First-principles data

## Rb2PtH6 (Fm-3m)
r²SCAN results
Raman shift of the strongest line from 1500 to 3000 cm⁻¹: 2130 cm⁻¹
differential Raman cross-section per unit volume of the most intense peak between 1500 and 3000 cm⁻¹: 206.9 10⁻⁹ per cm and steradian
Raman efficiency summed over all non-longitudinal modes between 1500 and 3000 cm⁻¹: 284.6 10⁻⁹ per cm and steradian
area of the most intense Raman band in the 1500–3000 cm⁻¹ range as a percentage of the full-spectrum area: 26 %

## RbGaH4 (I4_1/amd)
r²SCAN results
Raman shift of the strongest line from 1500 to 3000 cm⁻¹: 1877 cm⁻¹
differential Raman cross-section per unit volume of the most intense peak between 1500 and 3000 cm⁻¹: 427.6 10⁻⁹ per cm and steradian
Raman efficiency summed over all non-longitudinal modes between 1500 and 3000 cm⁻¹: 653.7 10⁻⁹ per cm and steradian
area of the most intense Raman band in the 1500–3000 cm⁻¹ range as a percentage of the full-spectrum area: 51 %